According to r²SCAN, the (015) surface of MoPt2-type VPt2 (Immm) has a surface formation energy of 2.20 J/m^2.

According to r²SCAN, barium zirconium oxide (R3̄, no. 148) has a total magnetic moment per atom of 0.00 Bohr magnetons per atom.

According to HSE, ZrTaO4 (P21/c) has a theoretical E_g^dir of 1.07 eV, a mass per unit volume of 7.55 g/cc and a decomposition energy (negative if stable) of 119 meV atom⁻¹.

At the r2SCAN+rVV10 level, ThSnTe (thorium tin telluride) (P4/nmm, no. 129) shows a total magnetic moment per atom of 0.00 Bohr magnetons per atom.